With r2SCAN meta-GGA, we obtain for tetragonal Cr2MnAl [P4mm, no. 99] a (ρλ)_max (worst transport axis) of 28.7 ×10⁻¹⁶ Ω m² and a degree of spin polarization of the current of 13 %.
With r2SCAN meta-GGA, we obtain for orthorhombic Sc2RuCuGa4 [Amm2, no. 38] a (ρλ)_max (worst transport axis) of 25.5 ×10⁻¹⁶ Ω m².
With r2SCAN meta-GGA, we obtain for tetragonal NdRu2P2 [I4/mmm, no. 139] a (ρλ)_max (worst transport axis) of 18.7 ×10⁻¹⁶ Ω m².
Calculations on monoclinic LaPt2Zn3 [C2/m, no. 12] with r2SCAN meta-GGA yield a (ρλ)_max (worst transport axis) of 30.1 ×10⁻¹⁶ Ω m².